Q: What does r²SCAN+rVV10 give for P4mm BaTiO3(100) on Fm-3m GeTe(110)?
A: The work of separation is 0.63 J m-2, the shortest film–substrate distance is 1.88 angstrom and the interface dipole potential is -0.51 eV.

Task: estimate the r²SCAN+rVV10 result for SrN2O6(100) deposited on Sm2O2S(01-11).
Answer: work of separation 0.49 J m-2, shortest film–substrate distance 2.49 angstrom and interface dipole potential 0.67 eV